Computed values

Calculations on an O atom (bonded to 2 In and 1 Zn; 3.45 Å from the defect) at an O vacancy holding one H (charge -1; as H on metal; the missing O was bonded to 3 In and 1 Ga; nearest metals Zn at 1.4 Å, In at 1.8 Å, In at 2.3 Å, Ga at 3.0 Å and Ga at 3.5 Å) in low-density amorphous structure of InGaZnO4 at 5.53 grams per cubic centimetre with DFT-r2SCAN (remark: such values missed their lab check; a learned potential made the glass; metals trap two of the electrons, and in HSE06 such forms are almost never as stable as charge +1; includes a lasting rearrangement of the glass) yield a ¹⁷O C_Q of 4.55 MHz and an electric field gradient asymmetry parameter of 0.73.

With DFT-HSE06, we obtain for a fluorine interstitial (F_i) in monoclinic HZO (P2_1) (alloy with an ordered atomic arrangement) a minimum F–Zr interatomic distance in charge state -1 of 2.17 Å.